crystal, symmetry, system, theory, ²⁷Al quadrupolar coupling constant [MHz], spin density integrated over the atom's Voronoi cell [electrons]
α-Al2O3, R-3c, "Tc on Al's site, charge -1, spin 1/2, about C3 symmetry, nucleus: Al with 6 O at 1.87 to 1.98 Å, 2.65 Å from the atom with the most spin", DD-PBE0 on HSE06 geometries, 2.49, 0.006
wurtzite AlN, -, "pair made of a sulfur substitutional on nitrogen and a zinc substitutional on aluminum, charge +1, spin 1/2, about Cs symmetry, nucleus: Al with 4 N at 1.89 Å, 2.87 Å from the atom with the most spin", DD-PBE0 on HSE06 geometries, 1.04, -0.003